| compound | space group | functional | remark | formation energy from the elements [eV per atom] | measured |
|---|---|---|---|---|---|
| In2AlPAs2 | Cm, No. 8 | PBE | - | -0.33 | - |
| SrNi2As2 | I4/mmm, No. 139 | SevenNet-l3i5 (machine-learned potential) | - | -0.68 | - |
| tetradymite-type Bi2Se2Te | - | LDA | doubtful: it includes the strain energy of another functional's geometry | -0.28 | formation enthalpy = -128 kJ/mol |
| SnGeSi6O16 | C2, No. 5 | r2SCAN | - | -2.65 | - |
| Y3Sc3FeSb2 | Amm2 | LDA | - | -0.65 | - |
| MgSiO3 ilmenite | - | PBE+D3(BJ) | doubtful: it includes the strain energy of another functional's geometry | -2.77 | formation enthalpy = -3.0815 eV/atom (ilmenite, 298.15 K) |
| Ga3Al2PAs4 | Cm, No. 8 | PBE+D3 | doubtful: it includes the strain energy of another functional's geometry | -0.42 | - |
| LaFePtSi2 | I-4m2, No. 119 | MACE-MPA-0 (machine-learned potential) | - | -0.85 | - |